Calculated properties

[r2SCAN] NdNiC2 in Amm2: median phonon energy weighted by contribution to the resistivity at 77 K = 14 meV